Crystal  Space group  Theory  Result
Ti4O3N2  P4/mmm  DFT-r2SCAN  density 4.58 g/cm3; signed distance to the hull of all other phases (positive above) 281 meV per atom; crystal binding energy relative to isolated atoms 6.43 eV atom⁻¹; electronic density of states at the Fermi level N(E_F) 0.38 per eV per atom
Li4Fe3CoAs4  P-42m  DFT-r2SCAN  density 4.98 g/cm3; signed distance to the hull of all other phases (positive above) 23 meV per atom; crystal binding energy relative to isolated atoms 3.52 eV atom⁻¹
AlO(NO3)  Cmme  r²SCAN+rVV10  density 2.79 g/cm3; signed distance to the hull of all other phases (positive above) 85 meV per atom; crystal binding energy relative to isolated atoms 4.76 eV atom⁻¹
InAlNbTe5  P-1  r²SCAN+rVV10  density 5.47 g/cm3; signed distance to the hull of all other phases (positive above) 36 meV per atom; crystal binding energy relative to isolated atoms 3.67 eV atom⁻¹; electronic density of states at the Fermi level N(E_F) 0.18 per eV per atom